{"compound": "HfTaSi", "space_group": "Pnma", "method": "r2SCAN", "remark": "doubtful: two programs disagree under PBEsol", "589 nm extinction coefficient": 2.845, "193 nm extinction coefficient": 2.009}
{"compound": "NbWGa", "space_group": "I4mm", "method": "r2SCAN", "remark": "doubtful: two programs disagree under PBEsol", "589 nm extinction coefficient": 2.828}
{"compound": "TaMnO₂F₄", "space_group": "No. 123", "system": "SL with (m, n) = (1, 1)", "method": "PBEsol", "remark": "doubtful: two programs disagree under PBEsol", "589 nm extinction coefficient": 0.253}
{"compound": "Ta-Nb-Co-Cu compound TaNbCo₈Cu₂", "space_group": "No. 115", "system": "SL with (m, n) = (1, 1)", "method": "r2SCAN", "remark": "doubtful: two programs disagree under PBEsol", "589 nm extinction coefficient": 3.692, "193 nm extinction coefficient": 2.269}
{"compound": "Pt-Mg compound PtMg₃", "space_group": "No. 221", "method": "r2SCAN", "remark": "doubtful", "589 nm extinction coefficient": 4.268}
{"compound": "chromium carbide (CrC)", "space_group": "No. 194", "method": "r2SCAN", "remark": "doubtful: two programs disagree under PBEsol", "589 nm extinction coefficient": 3.156}